formula, space group, case, theory, remark, result
BiOsSe, "P21/c, monoclinic", "(0 1 0) face, 6.4 Å film", WC, -, ionization potential 4.5 eV
Ni3Pt2Si2, "C2/m, monoclinic", -, HSE, -, energy of formation -0.6 eV per atom
moissanite-6H (silicon carbide), -, "Ge_C (site 3 of 3), 1 in 24", SevenNet-l3i5 (machine-learned potential), -, substitution energy 3.6 eV
In3AlAs4, R3m, -, r²SCAN, -, lattice constant a 4.242 Å; lattice constant c 83.20 Å
Sn2Ti2TaSe10, "C2/m, monoclinic", "isolated sheet, 1 layer", r2SCAN+D3(BJ)-ATM, -, cleavage energy 0.3 J/m²
Ba3NF3, "P21/m, monoclinic", "(0 1 0) face, 10.0 Å film", r²SCAN, -, computed band gap 1.2 eV
Ti2ZrCaO7, "C2, monoclinic", "P_O (site 3 of 4), 1 in 21", GGA-PBEsol, -, net spin moment of the cell 1 μB; largest spin moment on one atom 0.424 μB
Al6CuTi, "P4/mmm, tetragonal", "Mg_Ti, 1 in 4", BLYP, doubtful: it includes the strain energy of another functional's geometry, substitution energy 1.0 eV
AgNi4La2Ge3, "C222, orthorhombic", -, r²SCAN, -, density of states within about 0.4 eV of the Fermi level 0.683 states/eV per atom
In4Sc2Te5S3, "Pm, monoclinic", -, r2SCAN+D3(BJ), -, mean distance from Te to its 3 nearest neighbours 2.862 Å; mean distance from S to its 3 nearest neighbours 2.605 Å
CSn3, Pmmn, -, GGA-PBEsol, -, volume 24 Å³ per atom
AlPd2Nb, "P4/mmm, tetragonal", -, HSE12s, "doubtful: the average over energy may be far from the value at the Fermi level itself, and can even change the other way", density of states within about 0.4 eV of the Fermi level 0.494 states/eV per atom